DFT results

NbMoS3 [P21/m] was studied in DFT-r2SCAN, where its plasmonic figure of merit −ε′/ε″ at 633 nm equals 0.00, its reflectivity at 633 nm equals 38 %, its visible light transmittance of a film 10 nm thick equals 38 %, its reflectivity difference ΔR between polarisations at λ = 633 nm equals 7 points, its middle principal plasma frequency normalised by the highest equals 0.41 and its average interband ε_2 from 800 to 2500 nm equals 13.9.
Within DFT-r2SCAN, PdSeS [P2₁2₁2₁] is found to have a plasmonic figure of merit −ε′/ε″ at 633 nm of 0.00, a reflectivity at 633 nm of 47 % and a visible light transmittance of a film 10 nm thick of 35 %.